DFT results

With HISS, we obtain for a two-dimensional (2D) nanosheet of Zr2TaSnSe8 (space group Pm) (thickness 1 layer) a calculated band gap of 0.00 eV.

Calculations on Sr4Bi2O (space group I4/mmm) with r²SCAN yield a calculated band gap of 1.26 eV.

Calculations on CdSnZn2Te4 (space group C2/m) with HSE yield a calculated band gap of 0.00 eV.

With r²SCAN, we obtain for Ta2CrS5Se (space group Cm) a calculated band gap of 0.00 eV.

With HISS+SOC, we obtain for the (100) surface of YPdAs (space group Pnma) (10.4 Å film) a calculated band gap of 0.15 eV.

Calculations on BiSeCl (space group Pnma) with rev-vdW-DF2 yield a calculated band gap of 1.58 eV.

With HISS, we obtain for PbGe3SSe3 (space group Cm) a calculated band gap of 0.63 eV.

With r2SCAN+D3(BJ), we obtain for a two-dimensional (2D) nanosheet of InSiTe3 (space group P-31m) (3-layer-thick film) a calculated band gap of 0.81 eV.

With mTASK, we obtain for Ag2SiTe3 (space group Cmc2_1) a calculated band gap of 1.38 eV.

With DFT-LDA, we obtain for a ZrIrPdAl(110) slab (space group F-43m) (4.5-Å-thick slab) a calculated band gap of 0.00 eV.

With HSE, we obtain for the (110) surface of IrGe2 (space group Fm-3m) (4.2 Å film) a calculated band gap of 0.00 eV.

With r²SCAN, we obtain for a W2P3(001) slab (space group C2/m) (7.6-Å-thick slab) a calculated band gap of 0.00 eV.